Compound  Space group  System  Method  Remark  Result
La4Cr4O11  P2/c  (212) surface plane  r²SCAN+U  -  surface energy σ 1.4 J/m^2
Zr4Sb2O13  Cc  no spin  r²SCAN  -  heat of formation -2.9 eV/atom
Hf2FeRh2Sn2  P-4m2  -  LDA  -  K_0 173 GPa
MgScTiS4  Imma  -  r²SCAN  -  volume per atom 21 Å³/atom
Fe3GaO6  Ia-3  -  r²SCAN+U  -  calculated energy band gap 2.2 eV
ZnAl2S4  R32  (10-11) surface plane  r²SCAN  -  surface energy σ 0.3 J/m^2
BaO  P6_222  -  an optimally tuned hybrid (PBE-based)  -  tuned fraction of short-range exact exchange 22.1 %; Wannier spread Ω of the orbital used for tuning 1.84 Å²
BaCoPtO4  P-1  -  r²SCAN+U  the magnetic order is undecided  total magnetic moment per atom 0.0 μB/atom
MgAuAs  Pnma  (010) surface  r²SCAN+rVV10  -  ionization potential 4.7 eV
Mg3B2N4  P4_2/nnm  -  r²SCAN  -  D_calc 1.88 g/cm³; energy above the convex hull of competing phases 131 meV atom⁻¹; cohesive energy (E_coh) 5.07 eV/atom
ZrSbAs  Pnnm  -  r²SCAN+rVV10  -  volume per atom 22 Å³/atom
CaFeRuO4  Pmc2_1  -  r²SCAN+U  the magnetic order is undecided  largest atom-resolved magnetic moment 3.95 μ_B; magnetization 0.05 T; absolute DOS spin polarization at E_F 29 %; min(E_non-FM) − E_FM -47 meV per magnetic atom